Computed values

When a Zn atom (neighbours O at 1.88, 1.88 and 1.91 Å; nearest metal Ga at 2.75 Å; 1.91 Å from the defect) at an O vacancy (charge +1; the missing O was bonded to 2 Ga and 1 Zn; nearest metals Ga at 1.8 Å, Zn at 1.9 Å, Ga at 2.2 Å, Ga at 2.7 Å and Zn at 3.3 Å) in a-GaZnO (Ga:Zn = 2:1) is calculated with LAK on r2SCAN geometries (remark: a learned potential made the glass; this form is never the stable one in HSE06), the s-channel spin population in the atom's projector augmented-wave sphere is 0.009 electrons, the p-orbital spin population in the atom's PAW sphere is 0.030 electrons and the d component of the site-projected spin magnetisation (PAW sphere) is 0.025 electrons.
When Cd on Y's site in rhombohedral YOF in R-3m is calculated with G0W0 from r2SCAN + r2SCAN relaxation energies (remark: the carriers may be the host's own; a charge may not be stable; the host's gap may be too narrow; not converged with the cell's size; not checked against measurements), the charge-state transition level (-3/-1) referenced to the VBM is 6.73 eV.
When an O atom (bonded to 1 Al at 1.82 Å and 2 Zr at 2.09 to 2.11 Å; 0.2 Å from the defect's centre; at the interface) at an O vacancy (charge +1; spin moment 1 μB; 0.1 Å into the amorphous Al2O3 from the interface) in a stack of amorphous ZrO2 on amorphous Al2O3 is calculated with PBEsol ΔSCF on HSE06 geometries (remark: atoms' shifts narrowly missed their lab check; one small model of the interface; atoms move off their sites; the defect has rebonded away from its first site), the initial-state O 1s CLS vs. the mean line of the defect-free a-ZrO2 interior is 0.43 eV and the ΔBE(O 1s), final-state component, w.r.t. avg. BE inside defect-free a-ZrO2 is 0.28 eV.
We ran r²SCAN on the (1 1 0) surface of tetragonal SnO2 in No. 136 (rutile-type, Sn atom 1.17 Å beneath the top atom of a 16.8 Å slab with two oxygen-terminated surfaces, cut across a 0.75 Å interlayer gap, geometry optimized in the 1×1 cell) and found that its outward displacement from the ideal bulk position is 0.18 Å, its in-plane shift Δr_∥ from the bulk lattice site is 0.00 Å, its Bader effective charge Q is 2.53 e and its nearest Sn–O separation is 1.981 Å.
We ran r2SCAN with HSE06 band edges on chromium replacing gallium in luzonite Ga0.75Al0.25As (ordered alloy) (remark: this method missed its lab check on levels) and found that its zero-phonon line (ZPL) for hole capture at q = -1 is 0.90 eV, its reorganization energy for hole capture by the q = -1 defect is 0.13 eV, its average phonon energy for hole capture in charge state -1 is 23 meV, its lower limit on the Huang–Rhys factor for hole capture by a center of charge -1 is 5.5, its classical barrier height E_b for nonradiative h⁺ capture at q = -1 is 1.13 eV and its emission FWHM at 300 K for hole capture in charge state -1 is 0.20 eV.
We ran ωB97M-V//r2SCAN+rVV10 on the etch reaction SnF4(s) + 2 N2H4(g) → SnF4(N2H4)2(g) of SnF4 bulk phase in I4/mmm (remark: only r2SCAN+rVV10 has a lab check's verdict) and found that its overall reaction energy per removed atom is -0.69 eV.
We ran optB88-vdW//rev-vdW-DF2 on H2 adsorbed on Al/Ir-terminated IrAl(110) precovered with 11.7 H per nm² (1.02 nm² cell) (remark: the same calculation in rev-vdW-DF2 missed its lab check on clean surfaces; it may split as it lands) and found that its weakening of adsorption relative to the clean surface (positive if weaker) is -0.02 eV.
We ran ωB97X-D3(BJ) on the post-reactive complex in the gas-phase reaction of WH3(O)Cl with H2 to give WH4(O) and HCl (multiplicity = 1) and found that its entropy difference ΔS vs. free reactants (298 K, 1 bar) is -108.7 J/(mol K) and its Hirshfeld charge of the first reactant fragment is -0.04 e.